Calculated properties

hydroxylated α-Al2O3(0001), with 15.3 bridging OH per nm², then modified (OH replaced by Cl: 15.3 per nm²), recoil ejection of Al2Cl5 from the surface, kick along the outward normal to the group Al2Cl5 as a whole, which has 2 Al-Cl bonds to the surface and whose Al lies 1.71 Å below the highest atom, 1.37 nm² cell at 0 K, one trajectory after a recoil of 3.395 eV, the departing fragment being the kicked atoms with any ligands that hung on them, less any that have broken away by r2SCAN molecular dynamics → force pulling the departing fragment back at t = 32.04 fs 1.02 eV/Å, force pulling the departing fragment back at t = 65.04 fs 0.68 eV/Å, force pulling the departing fragment back at t = 98.04 fs 0.63 eV/Å, force pulling the departing fragment back at t = 137.04 fs 0.43 eV/Å, force pulling the departing fragment back at t = 176.04 fs 0.63 eV/Å, force pulling the departing fragment back at t = 218.04 fs 0.53 eV/Å
α-quartz SiO2(0001) with 9.7 geminal silanols per nm², then modified (added HCl: 4.2 per nm²), recoil ejection of Cl from the surface, kick along the outward normal to the Cl atom, which has no covalent bonds to the surface and lies 1.03 Å below the highest atom, 1.44 nm² cell at 0 K, one trajectory after a recoil of 2.07 eV, the departing fragment being the kicked atoms with any ligands that hung on them, less any that have broken away by r2SCAN molecular dynamics (remark: may be off, as the trajectory didn't conserve energy well) → force pulling the departing fragment back at t = 16.3 fs 0.78 eV/Å, force pulling the departing fragment back at t = 32.8 fs 0.61 eV/Å, force pulling the departing fragment back at t = 52.3 fs 0.63 eV/Å, force pulling the departing fragment back at t = 73.3 fs 0.67 eV/Å, force pulling the departing fragment back at t = 98.8 fs 0.37 eV/Å, force pulling the departing fragment back at t = 125.8 fs 0.04 eV/Å